{"compound": "non-crystalline Si3N4 with 4.3 surface NH2 and 4.3 surface NH per square nanometer", "system": "reaction Mo(CO)6 → MoC6O6(NH2)* (in which the surface's Si-N bond parts, with what it took from the surface in brackets) at a full inhibitor layer of pivalic acid (bound by tBuCOOH + NH2* → C5H9O2* + NH3; 3.4 per nm²), 1.16 nm² cell", "method": "r2SCAN+rVV10", "remark": "not checked against measurements; from a constrained structure, not a true saddle; its edge-sharing tetrahedra may be unusually reactive; one patch of a glass that a learned potential made; the slab has a lower form", "transition-state energy (relative to the separated reactants) [eV]": 4.61, "activation barrier (from the adsorbed state) [eV]": 4.97, "shift of the transition-state energy by the inhibitor (inhibited less uninhibited surface, each at its best site) [eV]": 3.61}
{"compound": "alpha-Al2O3", "system": "magnesium at an interstitial site, charge +2, no free-carrier scattering, 1e20 defects/cm³, averaged over directions", "method": "HSE06 (partly with r2SCAN force constants) + T-matrix and Boltzmann transport", "remark": "the same calculation in r2SCAN missed its lab check on dopants that give free carriers; the defect's scattering is probably a little low", "reduction of the lattice thermal conductivity at 300 K [%]": 18, "added thermal resistivity at 300 K [m K/kW]": 5.8}